DFT results

monoclinic HfO₂(001) hydroxylated to 7.6 bridged OH groups/nm², Cl atom (bonded to Al; accepting an H bond from O; one of 2 alike) of intact adsorbed AlCl3, adsorbed at an areal density of 0.95/nm²
functional: r2SCAN ΔSCF on r2SCAN+rVV10 geometries
remark: its lab check passed, but had no case like this; at best metastable, as a reacted form is lower
core-level Cl 2p3/2 binding energy (from the vacuum level of the adsorbate-free surface, calibrated to one measured line): 204.25 eV

bare Ge(100), with buckled dimers (p(2×2)), Cl atom (bonded to Si, and to Ge of the surface) of intact adsorbed Si2Cl6, coverage 0.78 per nm²
functional: PBEsol ΔSCF on r2SCAN+rVV10 geometries
remark: its lab check passed, but had no case like this; at best metastable, as a reacted form is lower
core-level Cl 2p3/2 binding energy (from the vacuum level of the adsorbate-free surface, calibrated to one measured line): 204.32 eV